DFT results

Compound & Symmetry & Case & Theory & Remark & Formation energy [eV] \\
\hline
CrVP$_{2}$O$_{8}$F$_{2}$ & P$\bar{1}$, triclinic & neutral oxygen-site vacancy (v$_{O}$) (site 1 of 4), 28-atom host supercell, chemical potentials taken from the elemental phases & HSE06 & doubtful: it includes the strain energy of another functional's geometry & 0.6 \\